Q: What does PBEsol give for Co$_{2}$HfGa$_{2}$ (I4/mmm)?
A: The density of states within about 0.2 eV of the Fermi level is 0.528 states/eV per atom.

Task: estimate the PBE result for ordered Sn$_{0.5}$Si$_{0.5}$O$_{2}$ (P-42$_{1}$m).
Answer: volume 10.2 Å³/atom

Q: What does PBEsol give for ordered Ge$_{1.5}$Si$_{1.5}$N$_{4}$ (P-6)?
A: The energy of formation is -0.68 eV/atom.

Task: estimate the LDA result for CuPt-type GaAs$_{0.5}$Sb$_{0.5}$ ((0001) in-plane biaxial strain of -2.25%) (remark: doubtful: the average over energy may be far from the value at the Fermi level itself, and can even change the other way).
Answer: density of states within about 0.2 eV of the Fermi level 0.023 states/eV per atom

In the lab, In0.25Ga0.75As (alloy, F-43m) shows a band gap of 1.18 eV (film, strained on GaAs, optical measurement).
Q: What does PBE give for ordered In$_{0.25}$Ga$_{0.75}$As (R3m) (in the InGa$_{3}$P$_{4}$ lattice)?
A: The computed band gap is 0.39 eV.

Q: What does PET-OMat-S (machine-learned potential) give for TaZr$_{2}$N$_{3}$ (I4/mmm)?
A: The elastic constant C44 is 71.45 GPa, the Poisson's ratio (Hill average) is 0.319, the longitudinal speed of sound in a polycrystal is 6.517 km/s, the transverse speed of sound in a polycrystal is 3.363 km/s and the elastic Debye temperature is 494.3 K.

Q: What does GLLB-SC give for cadmium diphosphide (I4$_{1}$22)?
A: The mean electron mass is 0.31 m_e.

Measurements on GaN (2H, P63mc) find a band gap of 3.4 eV.
Task: estimate the WC result for rocksalt gallium(III) nitride (Fm-3m).
Answer: computed smallest direct gap 2.660 eV